Simulation summary

formula & space group & case & theory & result \\
\hline
Li2CdSiSe4 & I-4 & - & PBE & calculated Eg^dir 2.555 eV \\
zirconium(IV) silicate & P-421m & at 2.5 GPa & r2SCAN & calculated Eg^dir 3.221 eV \\
Mg2SeTe & R3m & - & PBEsol & V/N 30 Å^3/atom \\
Mg2SiGeO6 & R3 & +1% biaxial strain in the (0001) plane & PBEsol & calculated Eg^dir 4.766 eV \\